Crystal  Case  Functional  Remark  ¹⁷O quadrupolar coupling constant C_Q [MHz]
amorphous InGaZnO4  O atom (bonded to 2 In and 1 Zn; 3.89 Å from the defect) at interstitial H (charge +1; as a hydroxyl; nearest metals Zn at 2.2 Å, Zn at 2.4 Å, In at 2.5 Å, Ga at 2.7 Å and Ga at 2.8 Å)  HSE06 on r2SCAN geometries  such values missed their lab check; a learned potential made the glass  5.78